Simulation summary

PBEsol run on Nd-substituted Pbca ZrO2 (antipolar orthorhombic), Nd/(all cations) = 6.25%, compensating O vacancy site fraction = 1.56%, polar-phase (111) in-plane lattice, ε∥ = -2%, this phase in its lowest-energy epitaxial orientation, single quasirandom Zr30Nd2O63 supercell (remark: not checked against measurements) finished: smallest pseudocubic lattice constant = 5.013 angstrom, intermediate pseudocubic lattice parameter = 5.071 angstrom, maximum pseudocubic lattice parameter = 5.233 angstrom
r²SCAN+rVV10 run on tetragonal (P42/nmc) ZrO2 with La on 3.12% of the cation sites and V on 3.12% of the cation sites, stress-free, one quasi-random Zr30LaVO64 cell (remark: not checked against measurements) finished: smallest pseudocubic lattice constant = 5.098 angstrom, intermediate pseudocubic lattice parameter = 5.105 angstrom, maximum pseudocubic lattice parameter = 5.217 angstrom
r²SCAN+rVV10 run on ZrO2 in the tetragonal P42/nmc phase with 6.25% tin substitution on the cation sublattice, polar-phase (111) in-plane lattice, ε∥ = 0%, this phase in its lowest-energy epitaxial orientation, single quasirandom Zr30Sn2O64 supercell (remark: not checked against measurements) finished: smallest pseudocubic lattice constant = 5.079 angstrom, intermediate pseudocubic lattice parameter = 5.083 angstrom, maximum pseudocubic lattice parameter = 5.228 angstrom
r²SCAN+rVV10 run on antipolar orthorhombic (Pbca) Hf0.5Zr0.5O2 with Ho on 6.25% of the cation sites and compensating vacancies on 1.56% of the O sites, stress-free, one quasi-random Hf15Zr15Ho2O63 cell (remark: not checked against measurements) finished: smallest pseudocubic lattice constant = 5.028 angstrom, intermediate pseudocubic lattice parameter = 5.093 angstrom, maximum pseudocubic lattice parameter = 5.253 angstrom
PBEsol run on Ho-substituted Pbca ZrO2 (antipolar orthorhombic), Ho/(all cations) = 6.25%, compensating O vacancy site fraction = 1.56%, σ = 0, single SQS configuration, Zr30Ho2O63 (remark: not checked against measurements) finished: smallest pseudocubic lattice constant = 5.038 angstrom, intermediate pseudocubic lattice parameter = 5.100 angstrom, maximum pseudocubic lattice parameter = 5.259 angstrom
r2SCAN run on antipolar o-ZrO2 (Pbca) doped with 6.25 cat.% La and with H on 3.12% of the anion sites, σ = 0, single SQS configuration, Zr30La2O62H2 (remark: not checked against measurements) finished: smallest pseudocubic lattice constant = 5.078 angstrom, intermediate pseudocubic lattice parameter = 5.136 angstrom, maximum pseudocubic lattice parameter = 5.292 angstrom
LDA run on monoclinic P21/c HfO2 co-doped with Sr (6.25%) and Ta (12.5%) on the cation sublattice, σ = 0, single SQS configuration, Hf26Ta4Sr2O64 (remark: not checked against measurements) finished: smallest pseudocubic lattice constant = 5.071 angstrom, intermediate pseudocubic lattice parameter = 5.156 angstrom, maximum pseudocubic lattice parameter = 5.215 angstrom
r2SCAN run on (Zn, W)-codoped t-Hf0.5Zr0.5O2 (P42/nmc) with dopants on 6.25% and 6.25% of cation sites, respectively, σ = 0, single SQS configuration, Hf14Zr14Zn2W2O64 (remark: not checked against measurements; the tetragonal cell has distorted in this method) finished: smallest pseudocubic lattice constant = 5.073 angstrom, intermediate pseudocubic lattice parameter = 5.086 angstrom, maximum pseudocubic lattice parameter = 5.276 angstrom